Simulation summary

Task: estimate the HSE06 result for PdRb2F6 (#225).
Answer: calculated band gap 4.78 eV

Task: estimate the HSE06 result for Na3BO3 (#59).
Answer: calculated band gap 4.49 eV